Within rev-vdW-DF2, the band of the O-H stretch of weakly hydrogen-bonded OH bonded to Si (the higher in wavenumber of 2 such; 2 modes per cell) at the reacting site after the step O-Ru(C5H5)* + HCOOH → O-Ru(O2CH)* + CpH (earlier: RuCp2 binds at O-H and loses Cp as CpH) on SiO₂(101) (α-cristobalite, 4.9 single silanols/nm²) (cell area 1.6 nm²) (remark: such values missed their lab check in r2SCAN+rVV10; the product may have lower forms) is found to have a harmonic wavenumber (intensity-weighted mean) of 3610 cm-1.